According to HSE06 on r²SCAN geometries, an In atom (bonded to 5 O at 2.06 to 2.23 Å) in amorphous multicomponent oxide with In, Ga and Zn cations in a mole ratio of 2:1:1 (pristine, quenched model 7) (remark: such values missed their lab check, which had only other elements; a learned potential made the glass) has a C_Q(¹¹⁵In) of 162 MHz.

At the HSE06 on r²SCAN geometries level, an In atom (bonded to 6 O; 3.35 Å from the defect) at an O vacancy (charge +2; the missing O was bonded to 1 In and 2 Ga; nearest metals Ga at 1.6 Å, Ga at 2.1 Å, In at 2.3 Å, In at 3.3 Å and Zn at 3.6 Å) in a-InGaZnO₄ cooled at a rate of 270 × 10¹² K/s (remark: such values missed their lab check, which had only other elements; a learned potential made the glass; includes a lasting rearrangement of the glass) shows a C_Q(¹¹⁵In) of 185 MHz.

At the r2SCAN level, an In atom (bonded to 6 O; 3.45 Å from the defect) at an O vacancy holding two H (charge 0; as two H on metals; the missing O was bonded to 3 In; nearest metals In at 2.1 Å, In at 2.1 Å, In at 2.1 Å, Ga at 3.2 Å and Zn at 3.7 Å) in amorphous multicomponent oxide with In, Ga and Zn cations in a mole ratio of 1:2:1 (remark: such values missed their lab check, which had only other elements; a learned potential made the glass) shows a C_Q(¹¹⁵In) of 160 MHz and an EFG tensor asymmetry of 0.49.

At the LAK on r²SCAN geometries level, an In atom (with a share of the trapped electrons; neighbours O at 2.21, 2.25, 2.33 and 2.35 Å; nearest metal Ga at 3.17 Å; 1.75 Å from the defect) at an O vacancy (charge 0; the missing O was bonded to 2 In and 1 Ga; nearest metals In at 1.8 Å, In at 2.3 Å, Ga at 2.6 Å, Ga at 3.0 Å and Ga at 3.3 Å) in amorphous multicomponent oxide with In, Ga and Zn cations in a mole ratio of 3:2:1 (remark: such values missed their lab check, which had only other elements; a learned potential made the glass; it may ionize in a larger cell) shows a C_Q(¹¹⁵In) of -187 MHz and an EFG tensor asymmetry of 0.62.

At the r2SCAN level, an In atom (bonded to 6 O; 3.83 Å from the defect) at an O vacancy (charge +2; the missing O was bonded to 3 In; nearest metals In at 2.5 Å, In at 2.9 Å, In at 3.2 Å, In at 3.6 Å and In at 3.8 Å) in a-In₂O₃ (remark: such values missed their lab check, which had only other elements; a learned potential made the glass; includes a lasting rearrangement of the glass) shows a C_Q(¹¹⁵In) of -53 MHz and an EFG tensor asymmetry of 0.29.

According to HSE06 on r²SCAN geometries, an In atom (bonded to 5 O; 3.95 Å from the defect) at an O vacancy (charge +2; the missing O was bonded to 2 In, 1 Ga and 1 Zn; nearest metals In at 2.0 Å, Zn at 2.3 Å, Ga at 2.3 Å, In at 2.7 Å and In at 3.4 Å) in amorphous In-Ga-Zn oxide (In:Ga:Zn = 4:2:3) (remark: such values missed their lab check, which had only other elements; a learned potential made the glass; the structure isn't a minimum in HSE06) has a C_Q(¹¹⁵In) of 207 MHz.

At the LAK on r²SCAN geometries level, an In atom (bonded to 6 O; 3.45 Å from the defect) at an O vacancy holding two H (charge 0; as two H on metals; the missing O was bonded to 1 In and 2 Ga; nearest metals Ga at 1.8 Å, In at 2.1 Å, Ga at 2.9 Å, Ga at 3.0 Å and Ga at 3.3 Å) in amorphous In-Ga oxide (In:Ga = 1:1) (remark: such values missed their lab check, which had only other elements; a learned potential made the glass; includes a lasting rearrangement of the glass) shows a C_Q(¹¹⁵In) of -254 MHz.

According to r2SCAN, an In atom (bonded to 6 O; 2.67 Å from the defect) at interstitial H (charge +1; as a hydroxyl; nearest metals In at 2.6 Å, In at 2.7 Å, Zn at 2.7 Å, Zn at 2.8 Å and Zn at 3.0 Å) in amorphous In-Ga-Zn oxide (In:Ga:Zn = 2:1:2) (remark: such values missed their lab check, which had only other elements; a learned potential made the glass) has a C_Q(¹¹⁵In) of 143 MHz and an EFG tensor asymmetry of 0.48.

According to r2SCAN, an In atom (bonded to 6 O at 2.10 to 2.44 Å) in amorphous In-Ga oxide (In:Ga = 3:1) (defect-free, quenched sample 4) (remark: such values missed their lab check, which had only other elements; a learned potential made the glass) has a C_Q(¹¹⁵In) of -122 MHz and an EFG tensor asymmetry of 0.43.

According to HSE06 on r²SCAN geometries, an In atom (bonded to 6 O at 2.10 to 2.33 Å) in amorphous multicomponent oxide with In, Ga and Zn cations in a mole ratio of 4:1:1 (pristine, quenched model 1) (remark: such values missed their lab check, which had only other elements; a learned potential made the glass; the sign means little, as η is near 1) has a C_Q(¹¹⁵In) of 170 MHz.

At the LAK on r²SCAN geometries level, an In atom (bonded to 5 O and 1 H; to 5 O without the defect; 2.03 Å from the defect) at interstitial H (charge -1; as H on metal; nearest metals In at 1.9 Å, In at 2.0 Å, In at 2.8 Å, In at 3.1 Å and In at 3.4 Å) in amorphous multicomponent oxide with In, Ga and Zn cations in a mole ratio of 2:2:1 (remark: such values missed their lab check, which had only other elements; a learned potential made the glass; usually not the lowest form at this charge) shows a C_Q(¹¹⁵In) of -159 MHz.

At the HSE06 on r²SCAN geometries level, an In atom (bonded to 6 O at 2.15 to 2.28 Å) in amorphous multicomponent oxide with In, Ga and Zn cations in a mole ratio of 3:1:2 (pristine, quenched model 4) (remark: such values missed their lab check, which had only other elements; a learned potential made the glass) shows a C_Q(¹¹⁵In) of 173 MHz.